Computed values

* orthorhombic InCuLa2S5 (Cmc21): DFT (r2SCAN) rms vibrational amplitude of lanthanum along a single axis at T = 0 K 0.036 Å, rms vibrational amplitude of copper along a single axis at T = 0 K 0.052 Å, rms vibrational amplitude of indium along a single axis at T = 0 K 0.040 Å, rms vibrational amplitude of sulfur along a single axis at T = 0 K 0.052 Å
* cubic ordered In0.125Ga0.875As (F-43m): DFT (r2SCAN) rms vibrational amplitude of indium along a single axis at T = 0 K 0.040 Å, rms vibrational amplitude of gallium along a single axis at T = 0 K 0.043 Å, rms vibrational amplitude of arsenic along a single axis at T = 0 K 0.040 Å
* CoMn(PO4)2 (P21/m): r²SCAN+U rms vibrational amplitude of cobalt along a single axis at T = 0 K 0.039 Å, rms vibrational amplitude of manganese along a single axis at T = 0 K 0.040 Å, rms vibrational amplitude of phosphorus along a single axis at T = 0 K 0.040 Å, rms vibrational amplitude of oxygen along a single axis at T = 0 K 0.056 Å
* orthorhombic InZnON (Pmc21): DFT (r2SCAN) rms vibrational amplitude of zinc along a single axis at T = 0 K 0.042 Å, rms vibrational amplitude of indium along a single axis at T = 0 K 0.036 Å, rms vibrational amplitude of oxygen along a single axis at T = 0 K 0.055 Å, rms vibrational amplitude of nitrogen along a single axis at T = 0 K 0.054 Å
* HfS2 (Fd-3m): DFT (r2SCAN) rms vibrational amplitude of hafnium along a single axis at T = 0 K 0.035 Å, rms vibrational amplitude of sulfur along a single axis at T = 0 K 0.049 Å
* monoclinic SnFeBi2O6 (P21/c): r²SCAN+U rms vibrational amplitude of bismuth along a single axis at T = 0 K 0.033 Å, rms vibrational amplitude of iron along a single axis at T = 0 K 0.043 Å, rms vibrational amplitude of tin along a single axis at T = 0 K 0.031 Å, rms vibrational amplitude of oxygen along a single axis at T = 0 K 0.060 Å
* triclinic Pd3FeBi2O8 (P-1): r²SCAN+U rms vibrational amplitude of bismuth along a single axis at T = 0 K 0.032 Å, rms vibrational amplitude of iron along a single axis at T = 0 K 0.040 Å, rms vibrational amplitude of palladium along a single axis at T = 0 K 0.032 Å, rms vibrational amplitude of oxygen along a single axis at T = 0 K 0.054 Å
* MgZnSe2 (Pmn21): r²SCAN+rVV10 rms vibrational amplitude of magnesium along a single axis at T = 0 K 0.061 Å, rms vibrational amplitude of zinc along a single axis at T = 0 K 0.050 Å, rms vibrational amplitude of selenium along a single axis at T = 0 K 0.045 Å
* triclinic Y2GeO7C (P-1): DFT (r2SCAN) rms vibrational amplitude of yttrium along a single axis at T = 0 K 0.036 Å, rms vibrational amplitude of germanium along a single axis at T = 0 K 0.034 Å, rms vibrational amplitude of carbon along a single axis at T = 0 K 0.050 Å, rms vibrational amplitude of oxygen along a single axis at T = 0 K 0.057 Å
* rhombohedral Tl2TiI6O18 (R-3): DFT (r2SCAN) rms vibrational amplitude of thallium along a single axis at T = 0 K 0.046 Å, rms vibrational amplitude of titanium along a single axis at T = 0 K 0.043 Å, rms vibrational amplitude of iodine along a single axis at T = 0 K 0.037 Å, rms vibrational amplitude of oxygen along a single axis at T = 0 K 0.067 Å
* trigonal GaInAg2O4 (P-3m1): DFT (r2SCAN) rms vibrational amplitude of silver along a single axis at T = 0 K 0.043 Å, rms vibrational amplitude of indium along a single axis at T = 0 K 0.033 Å, rms vibrational amplitude of gallium along a single axis at T = 0 K 0.038 Å, rms vibrational amplitude of oxygen along a single axis at T = 0 K 0.053 Å
* rhombohedral Ti2ZnMgO6 (R3): DFT (r2SCAN) rms vibrational amplitude of magnesium along a single axis at T = 0 K 0.050 Å, rms vibrational amplitude of zinc along a single axis at T = 0 K 0.043 Å, rms vibrational amplitude of titanium along a single axis at T = 0 K 0.038 Å, rms vibrational amplitude of oxygen along a single axis at T = 0 K 0.053 Å
* orthorhombic VLiRb2O4 (Cmc21): DFT (r2SCAN) rms vibrational amplitude of rubidium along a single axis at T = 0 K 0.053 Å, rms vibrational amplitude of lithium along a single axis at T = 0 K 0.082 Å, rms vibrational amplitude of vanadium along a single axis at T = 0 K 0.044 Å, rms vibrational amplitude of oxygen along a single axis at T = 0 K 0.070 Å
* Li2W2O7 (P-1): DFT (r2SCAN) rms vibrational amplitude of lithium along a single axis at T = 0 K 0.087 Å, rms vibrational amplitude of tungsten along a single axis at T = 0 K 0.030 Å, rms vibrational amplitude of oxygen along a single axis at T = 0 K 0.058 Å
* matlockite-type barium fluorochloride: DFT (r2SCAN) rms vibrational amplitude of barium along a single axis at T = 0 K 0.038 Å, rms vibrational amplitude of chlorine along a single axis at T = 0 K 0.061 Å, rms vibrational amplitude of fluorine along a single axis at T = 0 K 0.066 Å
* InTi2N MAX phase: DFT (r2SCAN) rms vibrational amplitude of titanium along a single axis at T = 0 K 0.039 Å, rms vibrational amplitude of indium along a single axis at T = 0 K 0.036 Å, rms vibrational amplitude of nitrogen along a single axis at T = 0 K 0.051 Å
* monoclinic Al2ZnSiO6 (C2/c): DFT (r2SCAN) rms vibrational amplitude of zinc along a single axis at T = 0 K 0.046 Å, rms vibrational amplitude of aluminum along a single axis at T = 0 K 0.044 Å, rms vibrational amplitude of silicon along a single axis at T = 0 K 0.041 Å, rms vibrational amplitude of oxygen along a single axis at T = 0 K 0.060 Å
* eta-Mn3W3C: DFT (r2SCAN) rms vibrational amplitude of tungsten along a single axis at T = 0 K 0.028 Å, rms vibrational amplitude of manganese along a single axis at T = 0 K 0.038 Å, rms vibrational amplitude of carbon along a single axis at T = 0 K 0.049 Å
* tetragonal Cu3AgO4 (P42/m): DFT (r2SCAN) rms vibrational amplitude of silver along a single axis at T = 0 K 0.043 Å, rms vibrational amplitude of copper along a single axis at T = 0 K 0.041 Å, rms vibrational amplitude of oxygen along a single axis at T = 0 K 0.058 Å
* ThSiO4 (I41/amd): DFT (r2SCAN) rms vibrational amplitude of thorium along a single axis at T = 0 K 0.026 Å, rms vibrational amplitude of silicon along a single axis at T = 0 K 0.039 Å, rms vibrational amplitude of oxygen along a single axis at T = 0 K 0.057 Å
* Rb5LiNiSi2O8 (C2/c): r²SCAN+U rms vibrational amplitude of rubidium along a single axis at T = 0 K 0.054 Å, rms vibrational amplitude of lithium along a single axis at T = 0 K 0.080 Å, rms vibrational amplitude of nickel along a single axis at T = 0 K 0.044 Å, rms vibrational amplitude of silicon along a single axis at T = 0 K 0.046 Å, rms vibrational amplitude of oxygen along a single axis at T = 0 K 0.064 Å
* rhombohedral Gd2O3 (gadolinium oxide) (R-3c): DFT (r2SCAN) rms vibrational amplitude of gadolinium along a single axis at T = 0 K 0.031 Å, rms vibrational amplitude of oxygen along a single axis at T = 0 K 0.057 Å
* orthorhombic Mn2BaO3 (Immm): r²SCAN+U rms vibrational amplitude of barium along a single axis at T = 0 K 0.037 Å, rms vibrational amplitude of manganese along a single axis at T = 0 K 0.043 Å, rms vibrational amplitude of oxygen along a single axis at T = 0 K 0.061 Å
* phosphosiderite (FePO4·2H2O): r²SCAN+U rms vibrational amplitude of iron along a single axis at T = 0 K 0.041 Å, rms vibrational amplitude of hydrogen along a single axis at T = 0 K 0.138 Å, rms vibrational amplitude of phosphorus along a single axis at T = 0 K 0.040 Å, rms vibrational amplitude of oxygen along a single axis at T = 0 K 0.063 Å